## Ga2AlAs3 (space group Imm2), uniaxial [010] strain of +1.6%, laterally clamped
GGA-PBE results
mean nearest-neighbour (NN) spacing: 2.493 Å
minimum first-shell coordination distance d_min of Ga: 2.497 Å
maximum distance from Ga to its first-shell neighbors: 2.512 Å

## LiInO2 (space group I41/amd), under biaxial strain of +3.6% in the (100) plane, other dimensions fixed
GGA-PBEsol results
mean nearest-neighbour (NN) spacing: 2.186 Å
minimum first-shell coordination distance d_min of O: 2.184 Å
maximum distance from O to its first-shell neighbors: 2.744 Å

## zinc-blende GaP (space group F-43m), lattice parameters set to AlP values
LDA results
mean nearest-neighbour (NN) spacing: 2.352 Å
average distance from the Ga site to its 4 nearest neighbors: 2.352 Å

## ordered W0.6Mo0.4N (space group Cm), under biaxial strain of +1% in the (100) plane, other dimensions fixed
r²SCAN results
mean nearest-neighbour (NN) spacing: 2.151 Å
minimum first-shell coordination distance d_min of N: 2.134 Å
maximum distance from N to its first-shell neighbors: 2.305 Å